compound  space group  system  functional  remark  result
BC2N  P2221  -2.4% biaxial strain in the (010) plane  PBE0  doubtful: it includes the strain energy of another functional's geometry  energy relative to the unstrained cell 16.68 meV/atom
2H-SnS2  P-3m1  +1.5% shear strain between [11-20] and [1-100]  PET-MAD-S 1.6+D3(BJ) (machine-learned potential)  -  energy relative to the unstrained cell 0.709 meV/atom; shear stress 0.657 GPa
TiSiO4  F-43m  -  DFT-LDA  doubtful  hole mass (harmonic mean over directions) 1.541 m_e
PbZnAsI  Pmm2  -  TPSS  -  density of states within about 0.2 eV of the Fermi level 0.306 states/eV per atom; mean Fermi velocity 3.946 10⁵ m/s
ScAlN2  P3m1  -  DFT (PBE)  -  bulk modulus 157 GPa
ordered Ga₁.₅Al₀.₅O₃  Cm  -0.5% (001) biaxial strain  DFT (PBEsol)  -  longest distance from Ga to its first shell of neighbours 2.061 Å; strain normal to the (001) plane 0.320 %
NaVO₂S  P4/mmm  -  DFT (PBEsol)  -  volume 13 Å³/atom
SnSi₄CGe₄  R3m  -  DFT (PBE)  -  lattice constant a 3.883 Å; lattice constant c 48.24 Å; density 4.221 g/cm³; mean distance to the nearest neighbour 2.345 Å
ordered Sc₀.₅Ga₀.₅N  P3m1  lattice parameters set to ScInN₂ values  DFT (PBEsol)  -  computed band gap 1.4 eV
Cd4S3Te  P3m1  -  DFT (PBEsol)  -  density 5.183 g/cm³; mean distance to the nearest neighbour 2.558 Å; lattice constant a 4.237 Å; lattice constant c 13.88 Å; mean distance from the Cd site to its 4 nearest neighbours 2.603 Å
HfZrN₂F₂  P4̄m2  +3% [110] uniaxial strain  GW (G0W0@PBE)  -  computed smallest direct gap 4.620 eV
MnCu₂Ti₂F₁₄  Cm  -  PBE+U  -  formation energy -3.0 eV/atom
BaCd₂P₂  P3̄m1  +1.6% biaxial (0001) strain at constant perpendicular cell length  DFT (PBE)  doubtful  static dielectric constant 26
Pb₂HfRuO₆  P4/mmm  -  r2SCAN meta-GGA  -  magnetic moment 0.2 μB/atom
ScTaO₄  P2₁/c  -  optB88-vdW  -  electron effective mass 1.44 m_e
PaIr3  Pm-3m  -  optB86b-vdW  -  lowest optical phonon at the zone centre (negative if imaginary) 127.2 cm⁻¹